First-principles data

Within PBE+D3(BJ), 1T-NbSe2 (P-3m1) is found to have a lowest zone-center optical phonon frequency (negative if imaginary) of 149.8 cm-1.
Within DFT (LDA), NaCuSe (P4/nmm) is found to have a lowest zone-center optical phonon frequency (negative if imaginary) of 50.58 cm-1.
Within MACE-MPA-0 (machine-learned potential), MgCdCoO₃ (P3m1) is found to have a lowest zone-center optical phonon frequency (negative if imaginary) of 31.00 cm-1.
9R Li (R-3m) (+1% uniaxial strain along [0001]) was studied in DFT-PBEsol, where its lowest zone-center optical phonon frequency (negative if imaginary) equals 87.86 cm-1.
Within DFT-PBE, CLYC (CLYC) (3 GPa) is found to have a lowest zone-center optical phonon frequency (negative if imaginary) of 49.73 cm-1 and an orientationally averaged electronic relative permittivity εr,∞ of 3.104.
HZO (HfZrO₄) (P4̄m2) (uniaxial strain ∥ [001]: +3.6%, transverse dimensions constant) was studied in DFT-PBEsol, where its lowest zone-center optical phonon frequency (negative if imaginary) equals 60.47 cm-1 and its orientationally averaged electronic relative permittivity εr,∞ equals 5.283.
Within GFN1-xTB (tight binding), 4H-copper is found to have a lowest zone-center optical phonon frequency (negative if imaginary) of 48.51 cm-1.
GeBiSbSe4 (I-4m2) was studied in PET-OMAD-S (machine-learned potential), where its lowest zone-center optical phonon frequency (negative if imaginary) equals -102.7 cm-1.
CuPt-ordered InGaP2 (R3m) was studied in DFT-PBE, where its lowest zone-center optical phonon frequency (negative if imaginary) equals 64.19 cm-1.
A sheet of MoTe2 (-0.5% biaxial strain in its plane) was studied in DFT (r2SCAN), where its lowest zone-center optical phonon frequency (negative if imaginary) equals 117.7 cm-1.
Within CHGNet 0.3.0 (machine-learned potential), lead titanate (PbTiO₃) (Pm3̄m) (20 GPa) is found to have a lowest zone-center optical phonon frequency (negative if imaginary) of -175.6 cm-1.
KBiO3 (Pm-3m) (on the lattice of KNbO3) was studied in DFT-PBE, where its lowest zone-center optical phonon frequency (negative if imaginary) equals 104.4 cm-1.
Within PET-OMAD-S (machine-learned potential), ScPO4 (I-4) (+1.6% biaxial strain in the (001) plane) is found to have a lowest zone-center optical phonon frequency (negative if imaginary) of 53.46 cm-1.
hcp Ru (P63/mmc) (+3.38% shear strain between [0001] and [1-100]) was studied in DFT-PBE, where its lowest zone-center optical phonon frequency (negative if imaginary) equals 188.6 cm-1.
Cu₂SSe (P3m1) was studied in MACE-MPA-0 (machine-learned potential), where its lowest zone-center optical phonon frequency (negative if imaginary) equals -26.01 cm-1.
Within DFT-PBEsol, Na₂H₆SeSO₁₀ (P1) is found to have a lowest zone-center optical phonon frequency (negative if imaginary) of 56.31 cm-1, an orientationally averaged electronic relative permittivity εr,∞ of 2.334 and a long-wavelength index of refraction (isotropic average) of 1.528.